First-principles data

According to r2SCAN+rVV10, a loss peak (mostly the N-H stretch of weakly hydrogen-bonded NH bonded to three Ga) in the infrared difference spectrum (after less before, reacting groups only, field normal to the surface, 20 cm-1 line width) of the step N-H* + SiMe3(NMe2) → N-SiMe3* + HNMe2 on GaN(10-10), with one NH2 on each top Ga and one H on each top N (1.0 nm² cell) (remark: not checked against measurements; the product may have lower forms) has an infrared intensity lost (per cell, as that of one line of the same height) of 9.6 km/mol. According to HSE06 hybrid DFT, H on P's site in InAl3P4 (P-43m) (an ordered alloy) has a distance from the H atom to its nearest neighbour, Al (charge +2) of 1.77 Å, a displacement of the H atom from the lattice site (charge +2) of 0.89 Å, a distance from the H atom to its nearest neighbour, Al (charge 0) of 1.83 Å, a displacement of the H atom from the lattice site (charge 0) of 1.31 Å, a distance from the H atom to its nearest neighbour, Al (charge -1) of 1.70 Å and a displacement of the H atom from the lattice site (charge -1) of 1.27 Å. At the ωB97M-V/C-PCM//B3LYP-D4 level, the breaking of the germanium-germanium bond in GeH(GeH3)(OH)-GeH3 (a molecular model of germanium) by the NH2O⁻ ion in water (explicit solvation by 3 further H2O, 1 mol dm⁻³ etchant, by an associative mechanism) (remark: this method missed its lab check; ωB97M-V's barriers for Ge and SiGe are far above those from measured etch rates) shows a Gibbs energy barrier at 25 °C (largest rise from the reactants or any minimum reached first) of 64.8 kJ/mol and a log10 of the Eyring rate per bond in s⁻¹ (25 °C, 1 mol/L of etchant) of 1.4. At the DLPNO-CCSD(T)/CBS//B3LYP-D4 plus ωB97M-V/SMD solvation level, hydrolysis of the Si–O bond in the SiO2 cluster model Si(OH)2F-OSi(OH)3 by H2O in aqueous solution (1 extra explicit H2O, pure water, associative mechanism) (remark: this method missed its lab check) shows a Gibbs energy barrier at 25 °C (largest rise from the reactants or any minimum reached first) of 87.7 kJ/mol and a log10 of the Eyring rate per bond in s⁻¹ (25 °C, in pure water) of -2.6. According to DD-PBE0 on HSE06 geometries, the Mo_Ti defect in tetragonal TiSrO3 (charge 0, spin 1, about C4h symmetry, nucleus: Ti with 6 O at 1.88 to 1.99 Å, 3.9 Å from the atom with the most spin, mean of 2 alike) (remark: not checked against measurements; some of the distortion may be the host's own) has a quadrupole coupling eQVzz/h of ⁴⁷Ti of -10.9 MHz. According to HSE06 on r2SCAN geometries, an In atom (neighbours O at 2.05, 2.06, 2.13, 2.17 and 2.20 Å; nearest metal In at 3.38 Å; 5.12 Å from the defect) at an O vacancy with one H 2.7 Å away (charge 0; as H on metal; the missing O was bonded to 1 In, 1 Ga and 2 Zn; the metals nearest to the vacant site are Ga at 1.7 Å, In at 2.0 Å, Zn at 2.8 Å, Zn at 3.0 Å and Zn at 3.0 Å) in amorphous In-Ga-Zn oxide (In:Ga:Zn = 3:1:2) (remark: not checked against measurements; a learned potential made the glass; it may ionize in a larger cell; this method's Ga and In couplings were 30 to 70% too small in two measured radicals; the isotropic part lacks core polarization; this form is never the stable one in HSE06) has an isotropic ¹¹⁵In hyperfine coupling of 96.0 MHz, a principal ¹¹⁵In hyperfine value (smallest in size) of 93.0 MHz, a principal ¹¹⁵In hyperfine value (middle in size) of 93.0 MHz and a principal ¹¹⁵In hyperfine value (largest in size) of 102 MHz. According to PBEsol ΔSCF on r2SCAN+rVV10 geometries, a surface Co atom (bonded to 9 Co, and to Cl of the adsorbate; 0.1 Å above the adsorbate-free surface's top heavy atom; one of 10 alike) beside reacted GeCl4 (split into Ge (on Co) and 4 × Cl (on Co)) on bare Co(0001) (coverage 1.19 per nm²) (remark: its lab check passed, but had no case like this; other products may be lower; about the mean of a spin-split line) has a core-level Co 2p3/2 binding-energy shift (relative to the substrate's own line) of -0.17 eV. At the PBE0-D3(BJ)/SMD//B3LYP-D4 level, the B-O bond-breaking reaction of water with the borosilicate glass model B(OH)2-OSi(OH)3 in aqueous solution (neat H₂O, associative path, 6 added explicit H₂O) (remark: this method missed its lab check) shows a Gibbs energy of the product complex relative to the separated reactants (25 °C) of -0.2 kJ/mol.